1. LiRbCl₂ (P4/nmm): PBEsol min. optical phonon freq. at Γ (imag. as negative) 38.72 1/cm
2. CaS₃ (Aea2): PBEsol me* 0.62 m₀
3. Zn₄SeS₂Te (Cm), uniaxially strained by +1.2% along [100]: Stillinger-Weber (force field) (remark: without LO-TO splitting) highest optical phonon frequency at Γ 430 1/cm
4. In₆As₅N (P31m), +1% (101̄0) biaxial strain: r²SCAN+D4 mean atomic volume 26 Å³/atom
5. Al₂Sc₆CN (Fm3̄m), uniaxially strained by +1.2% along [111]: PBEsol ρph(300 K) in the ab plane 22.32 μΩ-cm, c-axis electron-phonon resistivity at 300 K 22.30 μΩ-cm, e-ph coupling constant 0.105, mean free path of electrons at 300 K 14.19 nm
6. B₂Al₅As₄Sb₃ (R3m): HSE06 mean atomic volume 23 Å³/atom
7. FeB-type HfSi, shear strain of +3.38% between the [010] and [100] directions: PET-MAD-S 1.6 (machine-learned potential) E(ε) − E(0) 7.982 meV/atom, shear component of the stress tensor 4.518 GPa
8. GaSnAgF₆ (P3): r2SCAN cell parameter a 5.592 Å, mass density 5.527 g cm⁻³, shortest Ag nearest-neighbour distance 2.507 Å, largest Ag–ligand distance in the first coordination shell 2.558 Å
9. ZnRu₂Y₂ (Immm): r²SCAN+rVV10 DOS within ~0.2 eV of EF 0.805 states/eV per atom
10. Zn₄Mg₂S₂TeSe₃ (C2): PBEsol ΔEf -0.8 eV/atom
11. Re3Al2Si4 (C2): r2SCAN mass density 10.07 g cm⁻³, mean nearest-neighbour distance 2.527 Å, cell parameter a 4.549 Å, b 7.914 Å, length of lattice vector c 6.649 Å, lattice angle β of the conventional cell 92.47 °
12. Zn₃Cd₃S₂Te₄ (Cm), +1.5% (001) biaxial strain: r²SCAN+D3(BJ)-ATM mean atomic volume 29 Å³/atom
13. PdPt₅Si₃ (Amm2): HSE06 calculated bandgap 0.0 eV
14. V2IrC (R3m), +0.5% uniaxial strain along [11-20]: PBEsol DOS within ~0.2 eV of EF 0.586 states/eV per atom, average Fermi velocity 3.063 10⁵ m/s, E(ε) − E(0) 0.393 meV/atom, σ_uniaxial (tensile > 0) 2.084 GPa
15. Hg3S2Se (Immm), on the lattice of Cd3S2Se: PBEsol mean nearest-neighbour distance 2.696 Å, mean distance between the mercury site and the 6 closest atoms 2.739 Å
16. Th₂N₂Se (P3̄m1), uniaxially strained by +1% along [11̄00]: PBEsol (remark: without LO-TO splitting) highest optical phonon frequency at Γ 486 1/cm
17. MgGeP₂O₈ (C2/m), uniaxially strained by -2% along [001]: PBEsol E(ε) − E(0) 1.511 meV/atom, σ_uniaxial (tensile > 0) -2.335 GPa
18. ZnMg₃S₃Te (Pm): SevenNet-0 (machine-learned potential) (remark: without LO-TO splitting) highest optical phonon frequency at Γ 294 1/cm
19. eta-Mn₃N₂, -1.5% (001) biaxial strain: r2SCAN (remark: doubtful: two programs disagree under PBEsol) mean in-plane stress σ∥ (positive = tensile) -4.630 GPa
20. Ni₄PdSc (F4̄3m): PET-OMat-S (machine-learned potential) ΔEf -0.4 eV/atom
21. Mg₃CdS₂Te₂ (Pm): HSE06 ΔEf -1.1 eV/atom
22. alpha-GaN: PBEsol calculated bandgap 1.9 eV [experimental value: band gap 3.39 eV (300 K)]
23. WGeSi (Fdd2): HSE06 mean atomic volume 14 Å³/atom
24. AlAuTa₂ (Cmm2), in the unit cell of Ta₂AuZn: PBEsol DOS within ~0.2 eV of EF 0.516 states/eV per atom, average Fermi velocity 4.037 10⁵ m/s, directionally averaged bare plasma frequency 4.332 eV, mean ρ0 × λ over crystal directions 15.45 10⁻¹⁶ Ω m²